Computed values

| formula | symmetry | theory | magnetic moment [μB per atom] |
|---|---|---|---|
| CrS | Cccm, No. 66 | r2SCAN+rVV10 | 0.00 |